Computed values

RhNiCuGa (F-43m, No. 216), (110) surface plane, film thickness 4.1 Å by optB88-vdW → calculated VBM–CBM gap 0.0 eV
FeRh4CuGa2 (P4/mmm, No. 123), V_{Fe}×, relative to the pure elements, supercell of 32 atoms by SevenNet-0 (machine-learned potential) → defect formation enthalpy ΔH_f 1.2 eV
Ti3SiO8 (Cm, No. 8), V_{O}× (site 6 of 8), relative to the pure elements, supercell of 36 atoms by DFT-r2SCAN → defect formation enthalpy ΔH_f 5.2 eV
silicon ditelluride (SiTe2) (C2/c, No. 15), Ga_{Si}, on 1 of 12 sublattice sites by r2SCAN+D3(BJ) → unit cell dimension a 11.39 Å, b-axis lattice constant 6.820 Å, c 6.457 Å, mean distance between the dopant and its 4 nearest neighbours 2.623 Å, ΔV_atom/V_atom -0.932 %
Sn2Ge2S3Se5 (Pm, No. 6) by PBEsol+D3(BJ) (remark: doubtful: it includes the strain energy of another functional's geometry) → formation energy per atom -0.3 eV atom⁻¹
TiGeO4 (P2/c, No. 13) by DFT-HSE06 → calculated maximum gap around the Fermi energy 4.004 eV, calculated energy gap between occupied and unoccupied states 4.004 eV
SrRuIrSi2 (I-4m2, No. 119) by HSEsol → calculated VBM–CBM gap 0.0 eV
BaSb2B2O7 (R32, No. 155) by PBEsol+D3(BJ) → atomic volume 13 A^3/atom
HfNbMo2N4 (P3m1, No. 156), V_{Mo}× (site 1 of 2), relative to the pure elements, supercell of 32 atoms by PET-OMat-S (machine-learned potential) → defect formation enthalpy ΔH_f -0.7 eV
MgSc5N6 (C2/m, No. 12) by PET-OMAD-S (machine-learned potential) → Hill-averaged shear modulus G_H 128.1 GPa, E_Hill 315.0 GPa, Hill-averaged Poisson ratio 0.230, polycrystalline longitudinal sound velocity 9.361 km/s, transverse wave speed c_T in a polycrystalline solid 5.546 km/s, Debye characteristic temperature from elastic data 820.6 K
Zr2ZnAl (I4/mmm), (100) surface, 6.4 Å film by DFT (LDA) → electronic DOS in a window of about ±0.2 eV centered on the Fermi energy 1.061 states/eV per atom
Nb2TiC3 (C2/m, No. 12), O_{C} (site 1 of 2), on 1 of 18 sublattice sites by DFT-r2SCAN → electronic DOS in a window of about ±0.4 eV centered on the Fermi energy 0.303 states/eV per atom
scandium aluminate (ScAlO3) (P21/m, No. 11), (010) surface plane, film thickness 9.7 Å by DFT-HSE06 → mean nearest-neighbor separation 1.821 Å, film thickness (nucleus to nucleus) 8.237 Å, separation of the closest pair of atoms 1.682 Å
Mg3CuZn2CdSi2 (Amm2) by DFT-PBEsol → atomic volume 17 A^3/atom
MgZrRuRh (F-43m) by SevenNet-0 (machine-learned potential) → Hill-averaged shear modulus G_H 39.70 GPa, E_Hill 109.9 GPa, second-order elastic constant C11 204.2 GPa, second-order elastic constant C12 134.6 GPa, second-order elastic constant C44 43.31 GPa, Hill-averaged Poisson ratio 0.384
ScAgGa (P63/mmc, No. 194), (11-20) surface plane, film thickness 8.9 Å by DFT-HSE06 → work function 4.1 eV
germanium disulfide (GeS2) (Fdd2, No. 43), (010) surface plane, film thickness 20.7 Å by DFT-HSE06 → electron affinity (EA) 4.2 eV
PtPd2Cu9 (P4/mmm, No. 123), V_{Pd}×, supercell of 48 atoms by r2SCAN+SOC → electronic DOS in a window of about ±0.4 eV centered on the Fermi energy 0.377 states/eV per atom
SrRuPb2O6 (P21/c, No. 14) by DFT-HSE06 (remark: doubtful: it includes the strain energy of another functional's geometry) → formation energy per atom -1.3 eV atom⁻¹
HfZr3Au2 (P4mm, No. 99) by SevenNet-l3i5 (machine-learned potential) → formation energy per atom -0.4 eV atom⁻¹
RuCu4Al10 (I4/mmm, No. 139), Ge_{Al} (site 1 of 3), on 1 of 20 sublattice sites by r2SCAN+SOC (remark: doubtful: it includes the strain energy of another functional's geometry) → ΔE_sub 0.4 eV
Pb5S2SeTe2 (C2/m) by DFT-HSE06 → atomic volume 30 A^3/atom
Hf6O (C2/m, No. 12), S_{O}, on 1 of 4 sublattice sites by r2SCAN+rVV10 → electronic DOS in a window of about ±0.4 eV centered on the Fermi energy 0.575 states/eV per atom
BaAg2Al2 (I4/mmm) by MS-B86bl → electronic DOS in a window of about ±0.4 eV centered on the Fermi energy 0.542 states/eV per atom
Hf3ZrCo2 (Pmc21, No. 26), (110) surface plane, film thickness 11.4 Å by HISS → electronic DOS in a window of about ±0.2 eV centered on the Fermi energy 0.507 states/eV per atom
InAlTe2 (R3m, No. 160), (11-20) surface plane, film thickness 8.1 Å by DFT-HSE06 (remark: doubtful: this k-mesh is coarse for a metal) → VBM depth below vacuum 5.3 eV
Hf2TiO6 (P42/mnm), (001) surface, 4.7 Å film by DFT (LDA) → electron affinity (EA) 2.4 eV
BaAu8Cu4 (C2/m, No. 12), Ag_{Au} (14-fold site), on 1 of 16 sublattice sites by DFT-PBEsol → electronic DOS in a window of about ±0.4 eV centered on the Fermi energy 0.258 states/eV per atom
TaNb14Mo (P4/mmm, No. 123), Mo_{Nb}× (site 4 of 5), relative to the pure elements, supercell of 32 atoms by PET-OMAD-S (machine-learned potential) → defect formation enthalpy ΔH_f -0.2 eV
Zr4Co (Ibam, No. 72) by EAM (force field) → lowest optical-branch frequency at the BZ center (negative for an imaginary mode) 42.57 1/cm
W5Mo3 (R32), (10-10) surface, 10.2 Å film by DFT-r2SCAN → work function 4.4 eV
strontium telluride (SrTe) (P63/mmc, No. 194), (10-10) surface plane, film thickness 8.0 Å by HISS+SOC → VBM depth below vacuum 5.7 eV